crystal	case	method	remark	quadrupole coupling C_Q of ¹⁷O [MHz]
amorphous InGaZnO4 of low density (5.53 g/cm³)	O atom (bonded to 1 In and 2 Ga; 3.82 Å from the defect) at interstitial H (charge -1; as H on metal; nearest metals In at 1.9 Å, In at 2.0 Å, In at 3.6 Å, In at 3.7 Å and In at 3.7 Å)	HSE06 on r²SCAN geometries	such values missed their lab check; a learned potential made the glass; usually not the lowest form at this charge	5.75